First-principles data

Compound & Space group & System & Functional & Result \\
\hline
Al4PAs2Sb & Pmm2 & +1.6% uniaxial strain along [100] & DFT (PBE) & ΔE vs. the undeformed cell 1.876 meV atom⁻¹; longitudinal stress in uniaxial tension (+) or compression (−) 1.550 GPa \\
orthorhombic ordered LuSi$_{0.5}$Ge$_{0.5}$ & Pmn2$_1$ & - & LAK & N(E) within ~0.2 eV of E$_F$ 0.348 states/eV per atom \\